{"compound": "MnPt2Zn8", "space_group": "Immm", "system": "(010) surface, 10.5 Å film", "method": "DFT-PBEsol", "remark": "not the ground state; doubtful", "spin polarisation near the Fermi level [%]": -17.49}
{"compound": "CaCu3Ir4O12", "space_group": "Im-3", "system": "Fe substituting for Cu, 1 in 6", "method": "DFT (r2SCAN)", "spin polarisation near the Fermi level [%]": 39.05, "net spin moment of the cell [μB]": 1.033, "largest spin moment on one atom [μB]": 2.636}